| compound | method | static refractive index n(0) | high-frequency dielectric constant | index of refraction at 589 nm | optical birefringence (λ → ∞) | birefringence at 589 nm | reciprocal dispersive power |
|---|---|---|---|---|---|---|---|
| wolframite nickel tungstate | r2SCAN+U shifted to the HSE06 gap | 2.28 | 5.19 | 2.36 | 0.123 | 0.139 | 21 |